Computed values

When an isolated pair of neutral C and Ru atoms (lowest electronic state found, relative to the separate atoms) is calculated with scalar-relativistic Hartree-Fock (remark: not checked against measurements), the interaction energy at a separation of 0.45 Å is 741.4 eV, the interaction energy at a separation of 0.5 Å is 550.0 eV, the interaction energy at a separation of 0.6 Å is 314.5 eV, the interaction energy at a separation of 0.7 Å is 179.7 eV, the interaction energy at a separation of 0.8 Å is 100.6 eV and the interaction energy at a separation of 0.9 Å is 54.82 eV.
When an isolated neutral N–Pd atom pair (lowest electronic state found, relative to the separate atoms) is calculated with scalar-relativistic Hartree-Fock (remark: not checked against measurements), the interaction energy at a separation of 1 Å is 38.10 eV, the interaction energy at a separation of 1.1 Å is 22.79 eV, the interaction energy at a separation of 1.2 Å is 13.58 eV, the interaction energy at a separation of 1.3 Å is 8.040 eV, the interaction energy at a separation of 1.4 Å is 4.760 eV and the interaction energy at a separation of 1.5 Å is 2.779 eV.
We ran scalar-relativistic LDA on an isolated neutral Au–Pb atom pair (lowest electronic state found, relative to the separate atoms) (remark: not checked against measurements; lacks spin-orbit coupling, which matters here) and found that its interaction energy at a separation of 2 Å is 0.693 eV, its interaction energy at a separation of 2.2 Å is -2.344 eV and its interaction energy at a separation of 2.4 Å is -3.354 eV.
When an isolated neutral Ge–Ir atom pair (lowest electronic state found, relative to the separate atoms) is calculated with scalar-relativistic Hartree-Fock (remark: not checked against measurements; lacks spin-orbit coupling, which matters here), the interaction energy at a separation of 1 Å is 191.3 eV, the interaction energy at a separation of 1.1 Å is 121.7 eV, the interaction energy at a separation of 1.2 Å is 76.62 eV, the interaction energy at a separation of 1.3 Å is 48.02 eV, the interaction energy at a separation of 1.4 Å is 29.76 eV and the interaction energy at a separation of 1.5 Å is 18.14 eV.